Computed values

BEEF-vdW run on Ca₂Ni₃O₈ (space group C2/m), (110) surface, 15.0 Å thick film finished: ionization energy = 5.4 eV
DFT (PBEsol) run on Bi2S2Se (space group Immm), (010) surface, 13.8 Å film finished: ionization energy = 5.3 eV
vdW-DF-cx run on Cd4HgS4Te (space group Imm2), (100) surface, 8.5 Å film finished: ionization energy = 5.2 eV
DFT-LDA run on Sc₂S₃ (space group Fddd), (100) surface, 3.7 Å thick film finished: ionization energy = 6.2 eV